Crystal; Space group; Case; Functional; Result
MgZn4S4Se; Imm2, no. 44; -; DFT (PBEsol); "lattice parameter along the a axis 3.866 Å; b lattice parameter 3.867 Å; cell parameter along the c axis 27.40 Å; ρ 3.997 g cm⁻³; average distance from each atom to its closest neighbor 2.352 Å"
BaSrNb4O12; P2/m, no. 10; biaxial ε∥ = -1.2%, (100) plane; DFT (PBEsol); volume per atom 13.3 Å^3/atom
RuGa2Al6; P-62m; -; HSE03+SOC; calculated band gap 0.00 eV
Pd3Au2In2; C2/m, no. 12; -; PET-OMat-S (machine-learned potential); bulk modulus K 123 GPa